First-principles data

cesium thallium vanadium bromide CsTl<sub>2</sub>VBr<sub>8</sub> [P2/m, no. 10] by r2SCAN+rVV10 => magnitude of m<sub>s</sub>(V) with SOC 1.45 Bohr magnetons
thallium nickel iodide Tl<sub>2</sub>NiI<sub>6</sub> [C2/m, no. 12] by r2SCAN+U+rVV10 => magnitude of m<sub>s</sub>(Ni) with SOC 1.17 Bohr magnetons, total spin moment (SOC included) 0.52 μB per formula unit